Simulation summary

ZrSr₄N₄ (space group P1̄); r2SCAN with spin–orbit coupling (remark: The undoped crystal's own electrons and holes change the coefficient by 10 μV/K or more up to 10¹⁸ per cm³ at 900 K, and the second set's often at heavier doping and lower temperature too. Those values hang on the gap, and on giving electrons and holes the same relaxation time. r2SCAN usually makes a gap too narrow. HSE06 gives these bands a gap of 1.76 eV); intrinsic charge-carrier density (ni, 900 K): 5.6e+16 cm^-3
scheelite-type silver metaperiodate; r2SCAN with spin–orbit coupling (remark: The undoped crystal's own electrons and holes change the coefficient by 10 μV/K or more up to 10¹⁸ per cm³ at 300 K, up to 10²⁰ at 600 K and up to 10²¹ at 900 K, and the second set's often at heavier doping and lower temperature too. Those values, of which some even have their sign reversed, hang on the gap, and on giving electrons and holes the same relaxation time. r2SCAN usually makes a gap too narrow. HSE06 gives these bands a gap of 1.62 eV; The holes are so heavy that they may hop rather than move in bands, which the calculation assumes); intrinsic charge-carrier density (ni, 300 K): 2.9e+16 cm^-3; intrinsic charge-carrier density (ni, 600 K): 4.1e+18 cm^-3; intrinsic charge-carrier density (ni, 900 K): 2.6e+19 cm^-3
GaGeAsSe (space group P3m1); r2SCAN with spin–orbit coupling (remark: The undoped crystal's own electrons and holes change the coefficient by 10 μV/K or more up to 10¹⁸ per cm³ at 900 K, and the second set's often at heavier doping and lower temperature too. Those values hang on the gap, and on giving electrons and holes the same relaxation time. r2SCAN usually makes a gap too narrow. HSE06 gives these bands a gap of 1.10 eV); intrinsic charge-carrier density (ni, 600 K): 2.6e+16 cm^-3; intrinsic charge-carrier density (ni, 900 K): 6.5e+17 cm^-3
MoAl₂Sr₃O₉ (space group P3̄m1); r2SCAN with spin–orbit coupling; intrinsic charge-carrier density (ni, 900 K): 2.2e+16 cm^-3